1. gaseous ZrCl2I⁺, singlet, cation of: dichloroiodozirconium: ωB97X-D3(BJ) Zr(center)–Cl(ligand) distance 2.252 angstrom, distance between the zirconium and iodine atoms 2.572 angstrom, Cl-Zr-Cl bond angle 111 degrees, chlorine–zirconium–iodine angle 110 degrees
2. ZrO<sub>2</sub> on Si(001) with an interfacial SiO<sub>2</sub> layer, Si atom (bonded to 4 O at 1.61 to 1.64 Å; 1.8 Å into the amorphous SiO2 from the Si/SiO2 interface at the channel's upper face) in a stack: HSE (remark: one small model of the interface) q_Si (IAO, ground state) 1.83 e
3. a-In-Ga-O (cation ratio In:Ga = 1:5), O atom (bonded to 3 Ga; 3.61 Å from the defect) at an O vacancy holding one H (charge -1; as H on metal; the missing O was bonded to 3 Ga; nearest metals Ga at 1.9 Å, Ga at 2.0 Å, Ga at 2.6 Å, Ga at 3.2 Å and Ga at 3.4 Å): r²SCAN (remark: not checked against measurements; a learned potential made the glass; metals trap two of the electrons, and in HSE06 such forms are almost never as stable as charge +1; without the cell's charged background, about 0.2 eV higher per unit of positive charge; with the core hole its sign may differ) initial-state oxygen 1s core-electron binding energy minus its mean value in the film without defects -0.34 eV, initial-state ΔBE(O 1s) vs. the same atom without the defect -0.07 eV
4. Cu<sub>2</sub>Sb (P4/nmm): r²SCAN+SOC (remark: not checked against measurements) electron-phonon coupling strength λ 0.312, transport e-ph coupling strength in the a direction, λ<sub>tr</sub>,a 0.358, transport electron-phonon coupling constant λ<sub>tr</sub> along c 0.308, logarithmic average phonon frequency ω<sub>log</sub> 11.4 meV